[r²SCAN] C2 Ga1 Nb3 (P6₃/mmc): density of states at the Fermi level = 0.26 per eV per atom
[r2SCAN+rVV10] La2 S1 Sb2 Te1 (P4mm): density of states at the Fermi level = 0.088 per eV per atom
[r²SCAN] As2 Co1 Nb6 (P6̄2m): density of states at the Fermi level = 0.83 per eV per atom
[r²SCAN] Ag2 In2 La1 (I4/mmm): density of states at the Fermi level = 0.55 per eV per atom
[r²SCAN] Ir1 Mn1 Ti2 (Fm3̄m): density of states at the Fermi level = 0.20 per eV per atom
[r²SCAN] Y8Ge5Se (I-4): density of states at the Fermi level = 0.58 per eV per atom
[r²SCAN] In3 Pd4 Zr1 (P4/mmm): density of states at the Fermi level = 0.45 per eV per atom
[r²SCAN] MgNiAs (R-3m): density of states at the Fermi level = 0.44 per eV per atom
[r²SCAN] Ca1 Hf3 N6 Zr2 (C2/m): density of states at the Fermi level = 0.19 per eV per atom
[r²SCAN] Al4 Fe3 Zn1 (P4/mmm): density of states at the Fermi level = 0.45 per eV per atom
[r²SCAN] Au3 Ge1 Sr1 (P4/nmm): density of states at the Fermi level = 0.43 per eV per atom
[r²SCAN] Sc3HfNi4 (I4/mmm): density of states at the Fermi level = 0.70 per eV per atom